Within DFT-r2SCAN, Nb6NiRh (space group Pm-3) is found to have a stiffness matrix element C11 of 377 GPa, a stiffness matrix element C12 of 116 GPa and a stiffness matrix element C44 of 65.7 GPa.
HfZrNi2Pd2In2 (space group P-4m2) was studied in DFT-r2SCAN, where its palladium 4d occupation number per atom equals 9.2, its band center ε_4d − E_F of occupied Pd states equals -3.84 eV, its indium 5s occupation number per atom equals 1.1, its band center ε_5s − E_F of occupied In states equals -6.66 eV, its indium 5p occupation number per atom equals 2.6 and its band center ε_5p − E_F of occupied In states equals -3.20 eV.